Crystal & Space group & Case & experimental value & Functional & Result \\
\hline
CrSn2 & P6_422, No. 181 & (0001) surface, t_film = 7.4 Å & - & DFT-LDA & vacuum work function 4.4 eV \\
Mg2HfSiO6 & R3, No. 146 & gallium substituting for hafnium, sublattice concentration 1/4 & - & GGA-PBEsol & total spin moment per cell 1 μ_B; max. atomic spin moment ms 0.087 μ_B \\
antimony triselenide & Pnma, No. 62 & freestanding sheet, thickness 1 layer & - & PET-OMAD-S+D3(BJ) (machine-learned potential) & heat of formation -0.1 eV per atom \\
carbon & Fmmm, No. 69 & - & C (diamond, Fd-3m): band gap = 5.45 eV (undoped) & r2SCAN+rVV10 & computed VBM–CBM gap 0.0 eV \\
B20 manganese monosilicide & P2_13, No. 198 & (001) surface, t_film = 4.5 Å & - & GGA-PBE & γ_surf 2.0 J/m² \\
chromium sulfide bromide & Pmmn, No. 59 & freestanding sheet, thickness 1 layer & - & rev-vdW-DF2 & E_vac − E_CBM 5.5 eV \\
Lu & P63/mmc & (0001) surface, 10.9 Å film & - & GGA-PBE & density of electronic states g(E) within roughly 0.2 eV on either side of the Fermi level 2.338 states/eV per atom \\
Al3GaAs4 & P-43m, No. 215 & - & - & PET-OMat-S (machine-learned potential) & V/N 24 Å3/atom \\
ScSi2NbO8 & I-4m2, No. 119 & - & - & DFT-LDA & computed largest spacing between adjacent energy levels near the Fermi level 2.863 eV; computed electronic gap between occupied and empty levels 2.863 eV \\
NiAgIn4 & I422 & (100) surface, 10.2 Å film & - & GGA-PBEsol & density of electronic states g(E) within roughly 0.2 eV on either side of the Fermi level 0.508 states/eV per atom \\
hafnium titanate & C2/m, No. 12 & (100) surface, t_film = 12.1 Å & - & r²SCAN & E_vac − E_CBM 4.3 eV \\
ZnSnCTe & R3m, No. 160 & - & - & MACE-MPA-0 (machine-learned potential) & second-order elastic constant C44 8.61 GPa \\